Calculated properties

- vacancy-ordered double perovskite rubidium hexabromostannate(111) surface, slab thickness = 18.4 Å: PBEsol ionisation energy 6.30 eV
- hafnium oxide(100) surface (Pca2₁), slab thickness = 13.2 Å: r²SCAN ionisation energy 7.39 eV
- R-niobium pentoxide(100) surface (C2/m), slab thickness = 6.4 Å: LDA ionisation energy 6.13 eV [experimental value: Nb2O5 (phase not stated): ionisation energy = 7.79 eV]
- CuPt-ordered GaAs₀.₅Sb₀.₅(112̄0) surface (R3m), slab thickness = 6.3 Å: r²SCAN ionisation energy 4.93 eV
- rhombohedral CsGeCl3 (R3m), (11-20) surface, 3.9 Å film: r²SCAN ionisation energy 5.92 eV
- In₃As₂Sb(112̄0) surface (P3m1), slab thickness = 8.8 Å: PBEsol ionisation energy 4.79 eV
- zinc-blende aluminum arsenide(110) surface (F4̄3m), slab thickness = 18.1 Å: r²SCAN ionisation energy 5.63 eV [experimental value: AlAs (F-43m): ionisation energy = 6 eV]
- ZrTiO4 (C2/m), (001) surface, 7.2 Å film: PBEsol ionisation energy 6.26 eV
- Al₂GaInSb₄(010) surface (Cm), slab thickness = 4.4 Å: LDA ionisation energy 5.17 eV
- YNbO4 (P21), (100) surface, 10.2 Å film: r²SCAN ionisation energy 7.06 eV
- Cd₂P₃I(001) surface (C2/c), slab thickness = 3.7 Å: PBEsol ionisation energy 4.92 eV
- GeBi₂Te₄, isolated sheet: PBEsol (remark: doubtful) ionisation energy 4.63 eV
- SnPbGe2 (Pmn21), (100) surface, 4.4 Å film: LDA ionisation energy 4.87 eV
- Si₃GeSn₂(100) surface (Imm2), H-terminated 4.1 Å slab: LDA ionisation energy 4.99 eV
- zinc-blende indium antimonide(110) surface (F4̄3m), slab thickness = 6.9 Å: LDA ionisation energy 4.77 eV [experimental value: ionisation energy = 4.77 eV (single crystal, (110) face, 300 K, p-type, 5e14 cm-3, photoelectric emission)]
- BiSb₃Se₃Te₃, isolated sheet: HSE06 (remark: doubtful) ionisation energy 5.15 eV